We ran r²SCAN on O8 Ti3 Zn2 (#212) and found that its modulus of rigidity is 55.3 GPa, its elastic modulus is 147 GPa, its Poisson's ratio (μ) is 0.33, its crystallographic density D_x is 4.55 g/cm3, its bulk modulus B is 140 GPa and its universal elastic anisotropy index is 0.66. In the lab, it shows a density of 4.52 g/cm³ (ordered spinel, X-ray density).

When Ba2Pt2Sb (C2/c) is calculated with r²SCAN+rVV10, the volume-normalized absorption cross section of a small nanosphere in water (400–700 nm) is 17 μm²/μm³ and the volume-normalized absorption cross section of a small nanosphere in water (700–1350 nm) is 4.9 μm²/μm³.